Crystal & Symmetry & Theory & Average volume per atom [Å³/atom] \\
\hline
tetragonal BaZnGaSi2 & I-4m2 & r2SCAN & 21.0 \\
MgCd4Se3S2 & C2 & HSE06 & 26.9 \\